Computed values

compound, space group, functional, remark, ΔE relative to C2/c [meV/atom]
SiO2, "I41/amd, no. 141", BKS (force field), doubtful, -75.79